BrF4Li (I-4) / r2SCAN shifted to the HSE06 gap / refractive index at 589 nm (across c) 1.77 / refractive index at 589 nm (along c) 1.34
As2O12SZr2 (Cc) / r2SCAN shifted to the HSE06 gap / refractive index at 589 nm (at 52° from a) 1.66 / refractive index at 589 nm (at 17° from c) 1.68 / refractive index at 589 nm (along b) 1.68